We ran DFT (r2SCAN) on S at the Σ11 (113)[1-10] symmetric tilt grain boundary in fcc Au (one solute atom per 0.71 nm²) (remark: this method missed its lab check) and found that its segregation energy at the most stable site, relative to a substitutional site in bulk Au (negative = favorable segregation) is -0.30 eV.